1. monoclinic Ga2O3, substitutional Ca impurity at the Ga site, Wyckoff position 4i, 6-fold coordinated by O, average bond length 2.00 Å: r2SCAN meta-GGA Bader charge of the Ca atom (defect charge -1) 1.56 e